Calculated properties

formula; case; theory; remark; transition-state energy (relative to the separated reactants) [eV]; activation barrier (from the adsorbed state) [eV]
amorphous SiO2 dried to 1.4 free OH per nm², with strained Si atoms exposed; "reaction [C4H9S]* + Hf(NMe2)4 → NMe2* + [C4H9S]Hf(NMe2)3 (Hf(NMe2)4 = tetrakis(dimethylamido)hafnium) at a full inhibitor layer of butanethiol (bound by BuSH → C4H9S* + H*; 0.7 per nm²), 1.45 nm² cell"; rev-vdW-DF2//r2SCAN+rVV10; "not checked against measurements; an unconfirmed saddle; one patch of a glass that a learned potential made; the slab has a lower form"; -0.34; 1.48